First-principles data

Formula & System & Theory & Remark & Result \\
\hline
clean Ru(0001) surface & surface Ru atom (bonded to 9 Ru, and to I of the adsorbate; level with the adsorbate-free surface's top heavy atom; one of 8 alike) beside intact adsorbed TiI4, areal coverage of 0.99 per square nanometer & r2SCAN ΔSCF on r2SCAN+rVV10 geometries & its lab check passed, but had no case like this; partly dissociated, with a bond stretched by over 18%; at best metastable, as a reacted form is lower & BE(Ru 3d5/2) relative to the Fermi edge with single-line experimental calibration 279.63 eV; Ru 3d5/2 BE shift from the substrate signal -0.36 eV; initial-state contribution to the substrate-referenced ruthenium 3d5/2 binding-energy shift -0.31 eV; core-hole screening contribution to the Ru 3d5/2 BE shift relative to the substrate signal -0.05 eV \\
bare (10-10)-oriented β-Si$_{3}$N$_{4}$ surface & Ru atom (bonded to 10 C, and to Si of the surface) of intact adsorbed RuCp2, areal coverage of 0.76 per square nanometer & r2SCAN ΔSCF on r2SCAN+rVV10 geometries & its lab check passed, but had no case like this; its calibration, in a metal, may not carry over; less sure, as electrons probably drifted into a level that the hole pulls down; less sure for a transition metal in a compound & Ru 3d5/2 binding energy (referenced to the vacuum level of the adsorbate-free surface, calibrated to one measured line) 287.93 eV \\